1. FeAl2TeO8 [Cmmm]: r2SCAN+U electrons per atom (filled shells, Fe 3d) 5.9, band centre from the valence band top (filled shells, Fe 3d) -4.16 eV, electrons per atom (filled shells, Al 3p) 0.6, band centre from the valence band top (filled shells, Al 3p) -4.66 eV, electrons per atom (filled shells, Te 5s) 0.7, band centre from the valence band top (filled shells, Te 5s) -10.55 eV
2. Pd₅Pt₆W [Immm]: DFT (r2SCAN) electrons per atom (filled shells, W 5d) 4.6, band centre from the Fermi level (filled shells, W 5d) -3.86 eV, electrons per atom (filled shells, Pd 4d) 9.2, band centre from the Fermi level (filled shells, Pd 4d) -2.86 eV, electrons per atom (filled shells, Pt 5d) 8.9, band centre from the Fermi level (filled shells, Pt 5d) -3.43 eV
3. La₂PaRb₃Se₆ [C2/m]: r2SCAN+rVV10 electrons per atom (filled shells, Pa 5f) 1.9, band centre from the Fermi level (filled shells, Pa 5f) -1.11 eV, electrons per atom (filled shells, Se 4p) 4.8, band centre from the Fermi level (filled shells, Se 4p) -3.79 eV
4. MgNb₃O₁₂Sr₄ [Im3̄m]: DFT (r2SCAN) electrons per atom (filled shells, Nb 4d) 2.7, band centre from the Fermi level (filled shells, Nb 4d) -6.75 eV, electrons per atom (filled shells, O 2p) 5.1, band centre from the Fermi level (filled shells, O 2p) -5.47 eV
5. Ir₄MgZn₈ [I4/mmm]: DFT (r2SCAN) electrons per atom (filled shells, Ir 5d) 8.6, band centre from the Fermi level (filled shells, Ir 5d) -2.75 eV, electrons per atom (filled shells, Zn 3d) 10, band centre from the Fermi level (filled shells, Zn 3d) -7.42 eV
6. At₂ClSc₂ [C2/m]: r2SCAN+rVV10 electrons per atom (filled shells, Sc 3d) 1.8, band centre from the valence band top (filled shells, Sc 3d) -1.72 eV, electrons per atom (filled shells, At 6p) 5.3, band centre from the valence band top (filled shells, At 6p) -3.35 eV, electrons per atom (filled shells, Cl 3p) 5.4, band centre from the valence band top (filled shells, Cl 3p) -5.93 eV
7. AuLa₄Pt₂ [I4₁/amd]: DFT (r2SCAN) electrons per atom (filled shells, La 5d) 2.1, band centre from the Fermi level (filled shells, La 5d) -2.26 eV, electrons per atom (filled shells, La 4f) 0.2, band centre from the Fermi level (filled shells, La 4f) -2.48 eV, electrons per atom (filled shells, Pt 5d) 8.9, band centre from the Fermi level (filled shells, Pt 5d) -3.75 eV
8. BaDy₂NiO₅ [Immm]: r2SCAN+U electrons per atom (filled shells, Ba 5p) 5.9, band centre from the valence band top (filled shells, Ba 5p) -11.87 eV, electrons per atom (filled shells, Dy 5d) 1.3, band centre from the valence band top (filled shells, Dy 5d) -3.12 eV, electrons per atom (filled shells, Ni 3d) 8.2, band centre from the valence band top (filled shells, Ni 3d) -2.94 eV
9. Ti4InAsN2 [P-6m2]: DFT (r2SCAN) electrons per atom (filled shells, Ti 3d) 2.7, band centre from the Fermi level (filled shells, Ti 3d) -2.74 eV, electrons per atom (filled shells, In 5s) 1.2, band centre from the Fermi level (filled shells, In 5s) -5.95 eV, electrons per atom (filled shells, In 5p) 2.3, band centre from the Fermi level (filled shells, In 5p) -3.20 eV
10. P2Se [Pm]: r2SCAN+rVV10 electrons per atom (filled shells, P 3p) 3.2, electrons per atom (filled shells, Se 4p) 4.2, band centre from the valence band top (filled shells, Se 4p) -3.50 eV
11. AsAu₃Ca₄ [I4/mmm]: DFT (r2SCAN) electrons per atom (filled shells, Au 5d) 9.9, band centre from the Fermi level (filled shells, Au 5d) -4.74 eV, electrons per atom (filled shells, As 4s) 1.8, band centre from the Fermi level (filled shells, As 4s) -10.71 eV, electrons per atom (filled shells, As 4p) 4.8, band centre from the Fermi level (filled shells, As 4p) -2.40 eV
12. MgNi₂Zn [P4/mmm]: DFT (r2SCAN) electrons per atom (filled shells, Ni 3d) 9.1, band centre from the Fermi level (filled shells, Ni 3d) -1.72 eV, electrons per atom (filled shells, Zn 3d) 10, band centre from the Fermi level (filled shells, Zn 3d) -7.34 eV